| Crystal | Symmetry | System | Functional | Remark | Result |
|---|---|---|---|---|---|
| rhombohedral strontium copper silicide (Sr<sub>2</sub>CuSi) | R3m | V<sub>Si</sub><sup>0</sup> center, 28-atom host supercell, chemical potentials taken from the elemental phases | HSE06 hybrid DFT | doubtful: it includes the strain energy of another functional's geometry | formation energy 1.61 eV |
| Sc6IrAg5 | Cmmm | - | r2SCAN meta-GGA | - | mean atomic volume 19.3 Å³/atom |
| monoclinic P1 Pd1 Pt1 Te3 | C2/m | - | HSE12 | - | computed VBM–CBM gap 0.00 eV |
| hexagonal lithium barium copper phosphide (LiBa<sub>2</sub>CuP<sub>2</sub>) | P-6m2 | (11-20) surface, 6.4 Å thick | WC | doubtful: it includes the strain energy of another functional's geometry | surface energy 0.92 J/m2 |
| monoclinic indium gallium aluminum phosphide (In<sub>3</sub>Ga<sub>2</sub>Al<sub>3</sub>P<sub>8</sub>) | Pm | - | GFN1-xTB (tight binding) | - | bulk modulus K 71 GPa |
| Sc2CrC2 | C2/m | (001) surface, 16.5 Å film | MACE-MPA-0 (machine-learned potential) | - | surface energy 2.10 J/m2 |
| trirutile MgBi<sub>2</sub>O<sub>6</sub> | - | (0 0 1) surface, 19.6 Å thick | MVS | - | IP 6.98 eV |
| CaSiO<sub>3</sub>-walstromite | - | Sn<sub>Si</sub> center (site 1 of 3), 1-in-6 replacement | HSE06 hybrid DFT | - | energy of substitution 5.49 eV |
| rhombohedral actinium copper fluoride (AcCuF<sub>6</sub>) | R-3m | - | r2SCAN meta-GGA | doubtful | m<sub>h</sub>* (harmonic average over directions) 1.559 m_0 |
| MgNi2Al | Fm-3m | neutral C interstitial, 32-atom cell, from the pure elements | DFT (PBEsol) | - | formation energy 2.20 eV |
| tetragonal calcium rhodium germanide (CaRhGe<sub>3</sub>) | I4mm | Mg<sub>Ca</sub> center, 1-in-5 replacement | revTPSS | - | N(E) within ~0.4 eV of E<sub>F</sub> 0.372 states/eV per atom |
| rhombohedral lanthanum silver telluride (LaAg<sub>8</sub>Te<sub>6</sub>) | R-3 | Au<sub>Ag</sub> center (7-fold site), 1-in-16 replacement | DFT (PBEsol) | - | energy of substitution 0.06 eV |